LaPt₂Ag₃ (space group P6/mmm), neutral Ag antisite on the Pt site, supercell of 36 atoms by r2SCAN -> electronic DOS in a window of about ±0.4 eV centered on the Fermi energy 0.363 states/eV per atom
CaIrGaSn(110) (space group Cmc2₁), 11.8 Å thin film by SCAN+rVV10 -> WF 4.5 eV
Si₇C₅Ge₂ (space group Imm2), Sb incorporated on the Ge sublattice, 1/4 substitution by HSE06 -> electronic DOS in a window of about ±0.4 eV centered on the Fermi energy 0.063 states/eV per atom
ordered Hf₀.₂Zr₀.₂Ti₀.₆N (space group I4mm), C incorporated on the N sublattice (next to 1 Hf, 4 Ti and 1 Zr), 10% C substitution by HSE06 -> electronic DOS in a window of about ±0.4 eV centered on the Fermi energy 0.309 states/eV per atom
ordered Cd₀.₇₅Zn₀.₂₅S₀.₂₅Se₀.₇₅ (space group Amm2), Sb incorporated on the Zn sublattice, 1/4 substitution by SevenNet-0 (machine-learned potential) -> substitution energy E_sub 1.3 eV
ordered Mg₀.₃₇₅Zn₀.₆₂₅S (space group P3m1), P incorporated on the S sublattice (site 5 of 8), 1/24 substitution by r2SCAN+D3(BJ) (remark: doubtful: it includes the strain energy of another functional's geometry) -> substitution energy E_sub 3.9 eV
Ti₄NbGe₃ (space group I4/mcm) by PET-OMAD-S (machine-learned potential) -> formation energy per atom -0.7 eV/atom
IrAg₂CuAl₄(112̄0) (space group P3m1), 4.2 Å thin film by HSE06 -> calculated bandgap 0.0 eV
Hf4Nb2C3N3 (space group P2/m), neutral C interstitial, 24-atom cell by optB86b-vdW -> electronic DOS in a window of about ±0.4 eV centered on the Fermi energy 0.283 states/eV per atom
CaWO4 (space group P2/c), (010) surface, 11.5 Å film by HSE12+SOC -> electron affinity 2.8 eV
CaIrB (space group C2/m) by PET-OMAD-S (machine-learned potential) (remark: doubtful; without LO-TO splitting) -> highest Γ-point phonon frequency 858 cm-1
ZrIr₂Si, (001) thin film, thickness t ≈ 10 Å (ordered-cell indices), Ru substitution at the outermost Ir sites by MS-PBEl -> electronic DOS in a window of about ±0.2 eV centered on the Fermi energy 0.752 states/eV per atom